Calculated properties

BiCaO2I (110) in Cmcm, 10.5 Å thick layer by HSE12 => CBM depth below vacuum 1.8 eV